Calculated properties

According to LDA, Cs5AuO2Se (space group P4/mmm) has a conduction-band effective mass of 0.90 m₀.